Calculated properties

According to PBE0@PBE, O1 S1 Zr1 (space group F-43m, #216) has a theoretical band-gap energy of 3.35 eV.